Simulation summary

Within RPBE ΔSCF on r2SCAN+rVV10 geometries, an S atom (bonded to H and C, and to Mo of the surface) of intact adsorbed PhSH on Mo(110) with one threefold-site O atom per two top-layer Mo atoms (2×1 periodicity) (adsorbed at an areal density of 0.89/nm²) (remark: not checked against measurements) is found to have a core-level S 2p3/2 binding-energy shift (relative to S bonded to H and C in gaseous PhSH, after adding the adsorbate-free surface's work function) of -0.55 eV.
Within DFT (r2SCAN), Y at the Pb position in macedonite (lead titanate) is found to have a shortest Y–O bond length, q = 0 of 2.32 Å and an Y dopant offset from the lattice site at q = 0 of 0.21 Å.
An O atom (bonded to 3 In and 1 Ga; 3.76 Å from the defect) at an O vacancy (charge +2; the missing O was bonded to 3 In; nearest metals In at 2.2 Å, In at 2.3 Å, In at 2.3 Å, In at 3.6 Å and In at 3.6 Å) in amorphous indium-gallium oxide (3:1 In:Ga) was studied in DFT (r2SCAN) (remark: not checked against measurements; a learned potential made the glass; without the cell's charged background, about 0.2 eV higher per unit of positive charge; with the core hole its sign may differ), where its initial-state ΔBE(O 1s) vs. the O mean in the defect-free film equals 0.14 eV and its defect-induced initial-state shift in the O 1s binding energy of the same atom equals 0.00 eV.
I substituting for one Si atom at a depth of 1.5 Å in Si-terminated CoSi2(111) was studied in RPBE on rescaled rev-vdW-DF2 geometries (remark: the same calculation in rev-vdW-DF2 missed its lab check on pure metals; the thin clean slab is slightly more stable with its upper planes slid; metastable, as the impurity lies over 1 eV lower away from the site), where its incorporation energy of I in place of Si (I supplied by gaseous HI minus ½ H2, displaced atom going to crystalline Si) equals 3.91 eV and its segregation energy E_seg with respect to the same type of site at a depth of 6.1 Å (negative if this site is favoured) equals -0.05 eV.